compound & system & theory & remark & result & experiment \\
\hline
film of GaN(11$\bar{2}$0) [P6$_{3}$mc] on HfO$_{2}$(011) [Pbca] & - & r²SCAN+rVV10 with HSE06 band edges & - & valence offset (film less substrate) 1.68 eV; conduction offset (film less substrate) -1.13 eV & the interface of GaN with HfO2: valence band offset 0.3 eV (in size), conduction band offset 1.7 eV (HfO2's edge is the higher, ALD HfO2, XPS) \\
HfO$_{2}$(100) [P4$_{2}$/nmc]/Sc$_{2}$S$_{3}$(001) [Fddd] & - & r²SCAN+rVV10 & - & work of separation 1.67 J/m²; shortest distance across 1.96 Å; interface dipole -0.65 eV & - \\
HgIn(11$\bar{2}$0) [R$\bar{3}$m] on top of CaI$_{2}$(0001) [P$\bar{3}$m1] & - & r²SCAN+rVV10 with HSE06 band edges & this method failed a lab check: a barrier's change between two metals on one substrate & electron barrier 1.16 eV; hole barrier 3.12 eV & - \\
ZrRu/GaN(10$\bar{1}$0) interface & - & r²SCAN with HSE06 band edges & this method failed its lab check & electron barrier 0.68 eV; hole barrier 2.48 eV & - \\
MoSi$_{2}$(001) [I4/mmm]/TiSb$_{2}$(101) [I4/mcm] & - & r²SCAN+rVV10 & - & work of separation 2.14 J/m²; shortest distance across 2.44 Å; contact potential 0.30 eV & - \\
crystalline Ru3Al on amorphous HfO2 with 4.5 O/nm² between them & - & DFT (r2SCAN) & a learned potential made the glass & work function of the parted electrode 5.365 eV; unrelaxed work of separation 2.389 J/m² & - \\
TaGe$_{2}$(10$\bar{1}$0) [P6$_{2}$22]/YSi$_{2}$(10$\bar{1}$0) [P6/mmm] & - & r²SCAN+rVV10 & - & work of separation 2.39 J/m²; shortest distance across 2.54 Å; contact potential -0.56 eV & - \\
Mg$_{3}$La/Si(100) interface & - & r²SCAN with HSE06 band edges & this method failed its lab check & electron barrier 0.19 eV; hole barrier 0.93 eV & - \\
Ru(0001) deposited on Sb$_{2}$O$_{3}$(100) (valentinite structure) & - & r²SCAN+rVV10 with HSE06 band edges & - & electron barrier 1.33 eV & - \\
Sm(0001) [P6$_{3}$/mmc]/KCl(100) [Fm$\bar{3}$m] & - & r²SCAN+rVV10 & - & shortest distance across 2.94 Å; interface dipole 1.84 eV & - \\
PtSi(100) [Pnma]/AlN(10$\bar{1}$0) [P6$_{3}$mc] & - & r²SCAN+rVV10 & - & shortest distance across 1.76 Å; interface dipole 0.81 eV & - \\
SrMg(110) [Pm$\bar{3}$m]/HfW$_{2}$(110) [Fd$\bar{3}$m] & - & r²SCAN+rVV10 & - & work of separation 2.35 J/m²; shortest distance across 2.83 Å; contact potential -0.92 eV & - \\
amorphous B0.9Al0.1O1.5 on 4H-SiC & - & dielectric-dependent PBE0 & a learned potential made the glass & calculated insulator gap 10.032 eV & - \\
interface between amorphous Tm$_{2}$Zr$_{2}$O$_{7}$ and 4H-SiC & - & r²SCAN with hybrid band edges & a learned potential made the glass; 4f levels left out & hole barrier 2.325 eV & - \\
P4/mbm Ta3B2(111) on P42/mnm MnO2(100) & - & r²SCAN+rVV10 & - & shortest distance across 1.92 Å; interface dipole -2.72 eV & - \\
Pt substituting for Au at the Au(001)/InP(001) interface & 1.43×10¹⁴ atoms/cm² & hybrid DFT (HSE06) & an idealized interface; the same calculation in r2SCAN failed its lab check on Si and Ge & electron barrier 0.50 eV; hole barrier 0.85 eV & - \\
film of AgGaTe$_{2}$(101) [I$\bar{4}$2d] on CsAgO(110) [I4/m] & - & r²SCAN+rVV10 with HSE06 band edges & - & valence offset (film less substrate) 0.79 eV; conduction offset (film less substrate) -0.88 eV & - \\
film of Ca$_{3}$SnO(110) [Pm$\bar{3}$m] on ZnAl$_{2}$S$_{4}$(110) [Fd$\bar{3}$m] & - & r²SCAN+rVV10 with HSE06 band edges & - & valence offset (film less substrate) 2.70 eV; conduction offset (film less substrate) -0.47 eV & - \\
P4/mmm FeNi(001) on I41/a CaWO4(001) & - & r²SCAN+rVV10 & - & shortest distance across 2.01 Å; interface dipole 0.60 eV & - \\
YSi$_{2}$(103) [I4$_{1}$/amd]/Sn$_{2}$S$_{3}$(001) [Pnma] & - & r²SCAN+rVV10 & - & shortest distance across 2.72 Å; interface dipole -0.30 eV & - \\
P-3m1 Co2AlSi2(01-11) on Cm ScAl3N4(010) [wurtzite (11-20)] & - & r²SCAN+rVV10 & - & shortest distance across 1.79 Å; interface dipole 1.68 eV & - \\
C2/c Li3TaO4(001) on Fd-3m MgAl2O4(100) & - & r²SCAN+rVV10 with HSE06 band edges & - & valence offset (film less substrate) 0.91 eV; conduction offset (film less substrate) -0.20 eV & - \\
Pm-3m ScPt3(111) on R-3m YOF(0001) & - & r²SCAN+rVV10 & - & shortest distance across 2.07 Å; interface dipole 1.10 eV & - \\
film of GaF$_{3}$(01$\bar{1}$2) [R$\bar{3}$c] on YScO$_{3}$(110) [Pnma] & - & r²SCAN+rVV10 with HSE06 band edges & - & valence offset (film less substrate) -3.16 eV; conduction offset (film less substrate) -1.70 eV & - \\